O3-sodium cobalt oxide, uniaxial strain ε = +1% along [11̄00] by DFT-LDA (remark: doubtful) → electron effective mass 1.06 electron masses
As2 Ca2 Se1 Sr2 (space group I4/mmm), P = 1 GPa by HSE06 hybrid DFT → lattice constant a 5.200 Å, lattice constant c 16.26 Å, density 3.658 g/cm³, mean distance to the nearest neighbour 2.845 Å, mean distance from the As site to its 9 nearest neighbours 3.503 Å
Cu2 Ta1 (space group I4/mmm) by EAM (force field) → volume 13 Å³ per atom
chalcopyrite cadmium germanium arsenide (space group I4̄2d), P = 1 GPa by GW (G0W0@HSE06) → calculated band gap 0.7 eV; vs measured: CdGeAs2 (I-42d) at ambient pressure: band gap = 0.53 eV
C1 F3 Ge1 I3 (space group C2/m) by rVV10 → electron effective mass 1.06 electron masses
F4 O2 Os1 (space group P6₁), +1.5% isotropic strain within the (0001) plane by rVV10 (remark: without LO-TO splitting) → highest zone-center phonon 957 cm⁻¹
MnFe5Cd4 (space group P4/mmm) by DFT-LDA → magnetic moment 0.9 μB per atom
Cu2 Ir7 Sr3 (space group R3̄m), P = 2.5 GPa by DFT-LDA → calculated band gap 0.0 eV
C1 Cu3 S4 (space group I4̄2m), uniaxial strain ε = +1% along [001] by r2SCAN+D3(BJ)-ATM → energy relative to the unstrained cell 0.384 meV/atom, uniaxial stress, positive in tension 0.767 GPa
Al1 Ga6 N2 P5 (space group Cm) by r2SCAN meta-GGA → lattice constant a 12.10 Å, lattice constant b 3.684 Å, lattice constant c 10.93 Å, density 4.300 g/cm³, mean distance to the nearest neighbour 2.169 Å, β of the conventional cell 95.08 °
Cr1 Ir1 Pd6 (space group P4/mmm) by r2SCAN meta-GGA (remark: doubtful) → lowest optical phonon at the zone centre (negative if imaginary) 79.33 cm⁻¹
MnB2 (space group Pmmn) by GGA-PBEsol → formation energy -0.4 eV per atom; vs measured: MnB2 (hexagonal, P6/mmm): formation enthalpy = -94.1 kJ/mol, or -0.325 eV/atom (298.15 K)
Hf1 Ir1 Sn1 (space group Pnma) by BLYP → density of states within about 0.4 eV of the Fermi level 0.478 states/eV per atom
FeCo4Sn5 (space group P4/mmm) by r2SCAN meta-GGA → formation energy 0.3 eV per atom
C14H10B2Cl4O4 (space group P-1) by HSE06+D3(BJ) → formation energy -0.5 eV per atom
Fe1 Hf1 Li1 O6 Sn1 (space group R3), keeping the LiFeHfTiO₆ lattice by GGA-PBEsol → magnetic moment 0.5 μB per atom
Li2TaNbO6 (space group R3) by HSE06 hybrid DFT → calculated band gap 5.2 eV
Fe3Ni5 (space group P4/mmm), at 3 GPa by PBEsol+DMFT → largest lasting moment of a d shell in the paramagnet 2.192 μB, largest instantaneous moment of a d shell 2.566 μB
Mo3 Nb4 W2 (space group P3̄m1), -1% isotropic strain within the (0001) plane by GGA-PBEsol → volume 16 Å³ per atom
Mo2GaC (space group C2/m) by MACE-MPA-0 (machine-learned potential) → lowest optical phonon at the zone centre (negative if imaginary) 45.21 cm⁻¹
Ti3MoC4 (space group I4/mmm) by HISS → volume 10 Å³ per atom
Nb3 Si2 Sn2 Ti1 (space group P3̄m1), P3̄m1-ordered, unlike-pair fraction 5% by OFR2 (remark: doubtful: it includes the strain energy of another functional's geometry) → energy relative to the P3m1 order -0.885 meV/atom
ordered Sb₂S₀.₅Se₂.₅ (space group C2/m), -1.2% isotropic strain within the (001) plane by PET-MAD-S 1.6 (machine-learned potential) → volume 28 Å³ per atom
Mo1 S2 Ta1 Te2 (space group R3m) by r2SCAN+D3(BJ) → density 7.366 g/cm³, mean distance to the nearest neighbour 2.548 Å, lattice constant a 3.429 Å, lattice constant c 39.60 Å, mean distance from the Ta site to its 6 nearest neighbours 2.615 Å